DFT (PBEsol) run on Ta3NbAsN3 in Cm finished: heat of formation = -0.85 eV/atom
r²SCAN+SOC run on intermetallic YPdCd4 in F-43m, no. 216 finished: heat of formation = -0.21 eV/atom
TPSS run on Pt5Au in P4/mmm (remark: doubtful: it includes the strain energy of another functional's geometry) finished: heat of formation = 0.02 eV/atom
DFT (PBEsol) run on ordered Mg2Si0.5Sn0.5 in P4/mmm, no. 123 finished: heat of formation = -0.17 eV/atom
r²SCAN-L run on intermetallic ScTa3Zr2 in P-62m, no. 189 finished: heat of formation = 0.23 eV/atom
PBEsol+D3(BJ) run on zinc cadmium mercury oxide Zn2CdHg3O6 in P1, no. 1 (remark: doubtful: it includes the strain energy of another functional's geometry) finished: heat of formation = -0.76 eV/atom
TM run on CuPt-ordered GaP0.5As0.5 finished: heat of formation = -0.33 eV/atom
HSE06 hybrid DFT run on PtHgS2 in P3m1 (remark: doubtful: it relaxed to a cell whose proportions differ from the given one's by over 8%) finished: heat of formation = -0.33 eV/atom